compound, space group, system, functional, "distance from Be to its nearest atom (in the bulk, charge +1) [Å]", "Löwdin charge of Be (in the bulk, charge +1) [e]", "Hirshfeld moment of Be (in the bulk, charge +1) [μB]"
silicon, Fd-3m, "beryllium interstitial at the 90° Shockley partial, Burgers vector 1/6⟨112⟩, line along ⟨110⟩, glide plane (111), core structure: glide set, with the double-period reconstruction, one defect per 15.4 Å of line", r²SCAN, 2.29, 1.52, 0.21